DFT results

compound; space group; case; theory; remark; result
theta-Al2O3; -; interstitial H complexed with interstitial H (H_{i}–H_{i}), charge +1, spin 1/2, about C1 symmetry; r2SCAN on HSE06 geometries; this charge is never the stable one; "spin population summed over all Al atoms 0.07 electrons; spin population summed over all H atoms 0.55 electrons; spin population summed over all O atoms 0.39 electrons"
wurtzite AlN; P63mc, #186; Ge substituting for Al complexed with the N self-interstitial (Ge_{Al}–N_{i}), charge +1, spin 1/2, about Cs symmetry; HSE06; -; "spin population summed over all Al atoms 0.06 electrons; spin population summed over all Ge atoms -0.01 electrons; spin population summed over all N atoms 0.94 electrons"